- TiTaWAg (space group P4mm), using the TiTaWRu cell parameters: r²SCAN ρ(300 K) 33 μΩ-cm
- BaS₂ (space group Immm): HSE06 calculated smallest valence-to-conduction band gap at the same k-point 2.539 eV
- HfTiVN3 (space group P3m1): HSE06 volume 10 Å^3/atom
- Li₃PS₃ (space group R3m): PBEsol bulk elastic modulus 32 GPa
- HfZr2 (space group P6/mmm), -0.5% biaxial strain in the (0001) plane: HSE03 calculated energy gap 0.0 eV; vs expt.: unstrained HfZr2 (phase not stated): band gap = 0 eV (a metal, no gap)
- Be₂Zn₃CdSeS₃Te₂ (space group P1): PBEsol ΔH_f -0.6 eV/atom
- Hf3ZrGeSi (space group C2): r²SCAN near-Fermi-level density of states (DOS, window half-width ≈ 0.4 eV) 0.443 states/eV per atom, highest phonon frequency at q = 0 for the cell used in the calculation 332.1 cm⁻¹, ΔH_mix relative to Hf₄GeSi (I422) and Zr₄GeSi (I422) 2.676 meV/atom
- Zn₄TeS₃ (space group P6₃mc): HSE06 calculated energy gap 2.7 eV
- La₂YTi (space group Pmmm): MS0 volume 30 Å^3/atom
- SiN₂ (space group Pa3̄), (001) biaxial strain, ε_∥ = +2.4%, ε_⊥ = 0: HSE06 calculated smallest valence-to-conduction band gap at the same k-point 7.046 eV
- Ga3Al2N3P2 (space group R3m): HISS calculated energy gap 0.0 eV
- HfZr₃Zn₂ (space group P4mm): HSE06 bulk elastic modulus 106 GPa
- Ga2Al4N3As3 (space group P3m1): LDA (remark: doubtful: it includes the strain energy of another functional's geometry) ΔH_f -0.5 eV/atom
- Ti₄Ni₄In₂BiSb (space group I4̄): PBEsol volume 17 Å^3/atom
- Zr₂VMo₂ (space group R3̄m), using the Ti₂VMo₂ cell parameters: HISS lowest zone-center optical phonon frequency (negative if imaginary) 174.3 cm⁻¹
- Mg₃Te₂Cl₂ (space group I2₁3): mBEEF volume 25 Å^3/atom